Calculated properties

Al<sub>4</sub>GeO<sub>8</sub> (space group C2/m, monoclinic), (0 0 1) slab, thickness t = 22.8 Å by PBE => mean nearest-neighbour (NN) spacing 1.805 Å, extent of the slab's atomic coordinates along the surface normal 22.06 Å, min. internuclear distance 1.726 Å
FeSbS (space group P21/c), (010) surface, 5.8 Å film by PBEsol (remark: doubtful) => mean nearest-neighbour (NN) spacing 2.265 Å, extent of the slab's atomic coordinates along the surface normal 4.694 Å, min. internuclear distance 2.121 Å
hexagonal La2O3 (space group P-3m1), (0001) surface, 6.0 Å film by r2SCAN => mean nearest-neighbour (NN) spacing 2.424 Å, extent of the slab's atomic coordinates along the surface normal 4.219 Å, min. internuclear distance 2.349 Å
Pd2HgCoO4 (space group C2/m), (100) surface, 11.8 Å film by LDA => mean nearest-neighbour (NN) spacing 1.890 Å, extent of the slab's atomic coordinates along the surface normal 11.37 Å, min. internuclear distance 1.791 Å
CsAlBr<sub>4</sub> (space group Pnma, orthorhombic), (0 0 1) slab, thickness t = 10.3 Å by PBE => mean nearest-neighbour (NN) spacing 2.582 Å, extent of the slab's atomic coordinates along the surface normal 9.160 Å, min. internuclear distance 2.302 Å
Au<sub>3</sub>AgIn (space group P3m1, trigonal), (11-20) slab, thickness t = 4.6 Å by PBE => mean nearest-neighbour (NN) spacing 2.800 Å, extent of the slab's atomic coordinates along the surface normal 2.786 Å, min. internuclear distance 2.775 Å
Co<sub>2</sub>C (space group Pnnm, orthorhombic), (1 0 0) slab, thickness t = 6.5 Å by PBEsol => mean nearest-neighbour (NN) spacing 1.863 Å, extent of the slab's atomic coordinates along the surface normal 5.126 Å, min. internuclear distance 1.841 Å
Zn4SSeTe2 (space group P3m1), (11-20) surface, 4.1 Å film by PBEsol => mean nearest-neighbour (NN) spacing 2.389 Å, extent of the slab's atomic coordinates along the surface normal 2.803 Å, min. internuclear distance 2.241 Å
Co2GeSi (space group P21), (001) surface, 13.5 Å film by r2SCAN => mean nearest-neighbour (NN) spacing 2.289 Å, extent of the slab's atomic coordinates along the surface normal 12.77 Å, min. internuclear distance 2.203 Å
Hf<sub>2</sub>ZrC<sub>3</sub> (space group P-3m1, trigonal), (10-10) slab, thickness t = 11.4 Å by PBE => mean nearest-neighbour (NN) spacing 2.223 Å, extent of the slab's atomic coordinates along the surface normal 10.08 Å, min. internuclear distance 2.129 Å
ordered Sn<sub>0.5</sub>Ge<sub>0.5</sub>Se<sub>2</sub> (space group P2/m, monoclinic), 2D form, thickness of 2 layers by PBE+D3(BJ) => mean nearest-neighbour (NN) spacing 2.613 Å, thickness between the outermost atoms 9.102 Å, avg. interlayer spacing 5.953 Å
HfMoO<sub>5</sub> (space group Pmn2<sub>1</sub>, orthorhombic), (1 0 0) slab, thickness t = 3.8 Å by PBEsol => mean nearest-neighbour (NN) spacing 1.853 Å, extent of the slab's atomic coordinates along the surface normal 3.338 Å, min. internuclear distance 1.736 Å
NiPt (space group P-6m2), (11-20) surface, 9.5 Å film by PBE => mean nearest-neighbour (NN) spacing 2.528 Å, extent of the slab's atomic coordinates along the surface normal 8.027 Å, min. internuclear distance 2.446 Å
MnTe<sub>2</sub> (space group Pa-3, cubic), (0 0 1) slab, thickness t = 10.1 Å by PBE (remark: doubtful) => mean nearest-neighbour (NN) spacing 2.690 Å, min. internuclear distance 2.666 Å
HfTe<sub>5</sub> (space group Cmcm, orthorhombic), 2D form, 1-layer slab by PBE+D3(BJ) => mean nearest-neighbour (NN) spacing 2.891 Å, thickness between the outermost atoms 5.220 Å, lattice parameter a 3.977 Å, cell length b 13.57 Å
B1 InN, (1 1 0) slab, thickness t = 11.5 Å by PBEsol => mean nearest-neighbour (NN) spacing 2.268 Å, extent of the slab's atomic coordinates along the surface normal 9.784 Å, min. internuclear distance 2.193 Å
Hf<sub>2</sub>ZrSe<sub>2</sub>S<sub>4</sub>, 2D form by PBEsol => mean nearest-neighbour (NN) spacing 2.553 Å, thickness between the outermost atoms 3.279 Å, lattice parameter a 3.644 Å, cell length b 18.90 Å, average nearest-neighbor distance around Se (CN = 3) 2.668 Å, average nearest-neighbor distance around S (CN = 3) 2.532 Å
ordered Hf<sub>0.5</sub>Ti<sub>0.5</sub>O<sub>2</sub> (space group Pmn2<sub>1</sub>, orthorhombic), (1 0 0) slab, thickness t = 3.9 Å by PBEsol => mean nearest-neighbour (NN) spacing 1.834 Å, extent of the slab's atomic coordinates along the surface normal 2.438 Å, min. internuclear distance 1.805 Å
PtGe2, (100) film, about 12 Å thick, with Al for the outermost Ge by PBE => mean nearest-neighbour (NN) spacing 2.478 Å, thickness between the outermost atoms 10.73 Å, minimum distance d<sub>min</sub> from a substitution site to any atom in the rest of the slab 2.445 Å
ordered Sn<sub>0.5</sub>Ge<sub>0.5</sub>O<sub>2</sub> (space group I4<sub>1</sub>md, tetragonal), (1 1 0) slab, thickness t = 6.9 Å by PBEsol => mean nearest-neighbour (NN) spacing 1.897 Å, extent of the slab's atomic coordinates along the surface normal 6.644 Å, min. internuclear distance 1.823 Å
hcp Ni (space group P6<sub>3</sub>/mmc, hexagonal), (0001) slab, thickness t = 4.1 Å by PBE => mean nearest-neighbour (NN) spacing 2.444 Å, extent of the slab's atomic coordinates along the surface normal 1.980 Å, min. internuclear distance 2.444 Å
ferroelectric LiTaO<sub>3</sub> (space group R3c, rhombohedral), (11-20) slab, thickness t = 7.8 Å by PBE => mean nearest-neighbour (NN) spacing 1.914 Å, extent of the slab's atomic coordinates along the surface normal 7.829 Å, min. internuclear distance 1.804 Å
NiAs-type CrSb (space group P6<sub>3</sub>/mmc, hexagonal), (11-20) slab, thickness t = 8.0 Å by PBE => mean nearest-neighbour (NN) spacing 2.695 Å, extent of the slab's atomic coordinates along the surface normal 6.274 Å, min. internuclear distance 2.680 Å
MnSeO<sub>3</sub> (space group Pnma, orthorhombic), (1 0 0) slab, thickness t = 12.0 Å by r2SCAN (remark: not the ground state) => mean nearest-neighbour (NN) spacing 1.809 Å, extent of the slab's atomic coordinates along the surface normal 11.04 Å, min. internuclear distance 1.715 Å
MgZn<sub>5</sub>O<sub>6</sub> (space group P31m, trigonal), (10-10) slab, thickness t = 9.7 Å by PBEsol => mean nearest-neighbour (NN) spacing 1.923 Å, extent of the slab's atomic coordinates along the surface normal 8.161 Å, min. internuclear distance 1.857 Å
CsCl-type MgRh (space group Pm-3m), (110) surface, 6.6 Å film by PBE => mean nearest-neighbour (NN) spacing 2.663 Å, extent of the slab's atomic coordinates along the surface normal 4.501 Å, min. internuclear distance 2.621 Å
RhCuAl<sub>4</sub> (space group I422, tetragonal), (1 0 0) slab, thickness t = 12.0 Å by PBEsol => mean nearest-neighbour (NN) spacing 2.492 Å, extent of the slab's atomic coordinates along the surface normal 10.49 Å, min. internuclear distance 2.448 Å
MoRu<sub>2</sub>Al (space group Fm-3m, cubic), (1 1 0) slab, thickness t = 6.4 Å by PBEsol => mean nearest-neighbour (NN) spacing 2.559 Å, extent of the slab's atomic coordinates along the surface normal 4.702 Å, min. internuclear distance 2.530 Å
Si<sub>2</sub>CGe (space group R3m, rhombohedral), (11-20) slab, thickness t = 7.1 Å by PBE => mean nearest-neighbour (NN) spacing 2.008 Å, extent of the slab's atomic coordinates along the surface normal 6.538 Å, min. internuclear distance 1.823 Å
ordered Sc<sub>0.5</sub>In<sub>0.5</sub>N (space group I4<sub>1</sub>/amd, tetragonal), (0 0 1) slab, thickness t = 4.5 Å by PBEsol => mean nearest-neighbour (NN) spacing 2.189 Å, extent of the slab's atomic coordinates along the surface normal 2.380 Å, min. internuclear distance 2.090 Å
ordered InTe<sub>0.5</sub>Se<sub>0.5</sub> (space group R3m, rhombohedral), 2D form, 1-layer slab by PBE+D3(BJ) => mean nearest-neighbour (NN) spacing 2.747 Å, thickness between the outermost atoms 5.485 Å, lattice parameter a 4.156 Å
TiPtSi (space group Pnma), (001) surface, 7.4 Å film by PBE => mean nearest-neighbour (NN) spacing 2.494 Å, extent of the slab's atomic coordinates along the surface normal 5.851 Å, min. internuclear distance 2.386 Å